Calculated properties

1. the aqueous oxidation of the Si-Si bond of Si(SiH3)(OH)2-SiH3 (a cluster model of silicon) by HO2⁻, no further explicit waters, etchant at 1 mol/L, multistep oxidation: LC-ωPBE-D3(BJ)/SMD//B3LYP-D4 (remark: this method missed its lab check; the change with temperature is unreliable; with so few waters the barrier may be far off) log10 of the Eyring rate per bond in s⁻¹ (80 °C, 1 mol/L of etchant) 8.2
2. aqueous scission of the Si-Si bond in SiH2-Si by water, assisted by NH3, on the edge of a 10-atom silicon cage terminated with H, a cluster model of Si (100), 3 additional explicit water molecules, 1 M etchant, direct pathway without adduct formation: PBE0-D3(BJ)/SMD//B3LYP-D4 (remark: this method missed its lab check; the change with temperature is unreliable) log10 of the Eyring rate per bond in s⁻¹ (80 °C, 1 mol/L of etchant) 1.0
3. Ge–Si bond cleavage in GeH2(SiH3)-SiH3 (a cluster model of SiGe) by HF2⁻ in aqueous solution, with 1 more explicit water and 1 M etchant, direct path bypassing any adduct: DLPNO-CCSD(T)/CBS//B3LYP-D4 plus ωB97M-V/SMD solvation (remark: this method missed its lab check; the change with temperature is unreliable; with so few waters the barrier may be far off; ωB97M-V's barriers for Ge and SiGe are far above those from measured etch rates) log10 of the Eyring rate per bond in s⁻¹ (80 °C, 1 mol/L of etchant) -13.7
4. the aqueous cleavage of the Si-N bond of SiF3-NHSiH3 (a cluster model of silicon nitride) by NH3, 3 further explicit waters, etchant at 1 mol/L, associative path: ωB97M-V/C-PCM//B3LYP-D4 (remark: this method missed its lab check; the change with temperature is unreliable; ωB97M-V's Si-N barriers are far below those from measured etch rates) log10 of the Eyring rate per bond in s⁻¹ (80 °C, 1 mol/L of etchant) 6.0
5. the aqueous cleavage of the Si-H bond of SiH2(NH2)-H (a cluster model of hydrogen-rich nitride or polysilazane) by OH⁻, 3 further explicit waters, etchant at 1 mol/L, associative path: PBE0-D3(BJ)/SMD//B3LYP-D4 (remark: this method missed its lab check; the change with temperature is unreliable) log10 of the Eyring rate per bond in s⁻¹ (80 °C, 1 mol/L of etchant) 4.8
6. aqueous cleavage of the Si-O bond of Si(C(CH3)3)(OH)2-OSiH3 (a cluster model of a low-k film or a silane's monolayer) by water (helped by H3PO4), 3 additional explicit H₂O, etchant at 1 mol L⁻¹, associative reaction path: ωB97M-V/C-PCM//B3LYP-D4 (remark: this method missed its lab check; the change with temperature is unreliable) log10 of the Eyring rate per bond in s⁻¹ (80 °C, 1 mol/L of etchant) -8.0, log10 of the Eyring rate per bond in s⁻¹ (160 °C, 1 mol/L of etchant) -6.1
7. aqueous Al(OH)2(H2O)-OAl(OH)2(H2O) + H2O2 reaction (Al–O cleaved, etchant O–O bond preserved, Al2O3 cluster model), pathway with the entering group first bound to the metal, at 1 M etchant with 3 more explicit waters: LC-ωPBE-D3(BJ)/SMD//B3LYP-D4 (remark: this method missed its lab check; the metal has fewer neighbors than in many solids, so may react far more easily than its film; the metal may hold too few waters; ωB97M-V's barriers on metals are below measured ones; forms with a further bridge, which can be much lower, were left out) log10 of the Eyring rate per bond in s⁻¹ (25 °C, 1 mol/L of etchant) 3.9
8. wet chemical oxidation of the Si-Si bond of SiH(SiH3)2-SiH3 (Si cluster model) with aqueous H2O2, with 4 extra water molecules treated explicitly, 1 mol L⁻¹ etchant, oxidation via a multistep mechanism: LC-ωPBE-D3(BJ)/SMD//B3LYP-D4 (remark: this method missed its lab check; the change with temperature is unreliable) log10 of the Eyring rate per bond in s⁻¹ (80 °C, 1 mol/L of etchant) -12.0